Calculated properties

compound; space group; method; average QTAIM charge of Ba [e]; average QTAIM charge of Ge [e]; average QTAIM charge of Sb [e]; average QTAIM charge of S [e]
Ba2GeSb4S10; P42/mbc; r²SCAN+rVV10; 1.54; 1.41; 1.25; -0.95